Computed values

HgGeSe (P3m1), (11-20) surface, 7.9 Å film by MS0 => ionization potential 4.79 eV
cubic Fe2GeMn (F-43m), (110)-oriented surface, 7.9 Å film by r²SCAN => density of states within about 0.2 eV of the Fermi level 0.524 states/eV per atom, spin polarisation near the Fermi level -20.38 %, largest spin moment on one atom 3.973 μB
CaZnO2 (P3121), Ag substituting for Zn, 1 in 9 by PBEsol => substitution energy 3.42 eV
rhombohedral B2MnO6Sr (R-3), neutral Mn self-interstitial, 40-atom cell by HSE06 (remark: doubtful) => theoretical widest gap near the Fermi level 1.421 eV